formula	symmetry	system	functional	remark	result
dihafnium nitride (Hf₂N)	I4₁/amd	(101)-oriented surface	r2SCAN	-	electron work function 3.27 eV
TmNi₂Si₂	I4/mmm	-	r2SCAN	4f levels left out	theoretical bandgap energy 0.00 eV